Calculated properties

PBE run on GaP (F-43m, no. 216), on the lattice of GaAs finished: ⟨d_NN⟩ = 2.490 Å, average of the 4 shortest interatomic distances from the P site = 2.490 Å
PBEsol run on WTe2, sheet, +3% biaxial strain in its plane finished: ⟨d_NN⟩ = 2.726 Å, separation of the outermost nuclei along the surface normal = 3.539 Å, minimum first-shell distance around Te = 2.726 Å, d_max from Te to its first coordination shell = 2.726 Å
PBEsol run on Mg3HgTe4 (R3m, no. 160), on the lattice of Cd3HgTe4 finished: ⟨d_NN⟩ = 2.814 Å, average of the 4 shortest interatomic distances from the Mg site = 2.813 Å
PBEsol run on Ni2Ge (P63/mmc), on the lattice of Pd2Ge finished: ⟨d_NN⟩ = 2.569 Å, average first-shell bond length around the Ni site = 2.777 Å